Simulation summary

ωB97M-V//ωB97X-D3(BJ) gives OH⁻ loss from GaH(OH)₂⁻ to form GaH(OH) in the gas phase (remark: not checked against measurements) a fragmentation energy at 0 K of 2.95 eV.
DFT-PBEsol gives Cu substituting for Al at the coincidence interface of Al-terminated θ-CuAl2(001) with Ti(0001) (one antisite atom per 1.08 nm², matched at 3:15 surface cells, rotated by 15°, Ti strained by 0.1% and -3.6%) (remark: the same calculation in r2SCAN missed its lab check; an idealized interface, with no sites tried inside the Ti; the partner has distorted; the interface was relaxed in a higher electronic state; the conductor would break within itself first) a Rice–Wang ΔW_sep per antisite atom, antisite on the Ti fracture surface, negative means embrittling of 0.61 eV.